Computed values

Calculations on cubic YMn2H6 [F-43m, #216] with r²SCAN yield an E_form of -0.38 eV atom⁻¹.